{"formula": "freestanding (-111)-oriented monoclinic HfO2 (P21/c) thin film with a thickness of 2 cation layers", "case": "clean surface", "xc": "r²SCAN on r²SCAN+rVV10 geometries", "remark": "not checked against measurements", "γ_surf (mean of both faces) [J/m²]": 1.23, "E_rel (reference: bulk monoclinic P21/c) [meV per cation]": 835.6, "absolute vacuum-level difference between the two surfaces [eV]": 0.00}
{"formula": "freestanding (-111)-oriented monoclinic ZrO2 (P21/c) thin film with a thickness of 2 cation layers", "case": "H2O uptake: 4 per 44 Å² per face", "xc": "PBEsol on r²SCAN+rVV10 geometries", "remark": "the same calculation in r2SCAN+rVV10 missed its lab check", "γ_surf (mean of both faces, relative to the crystal and free H2O at 0 K) [J/m²]": -0.49, "E_ads per H2O on the clean slab (negative if exothermic) [eV]": -1.072}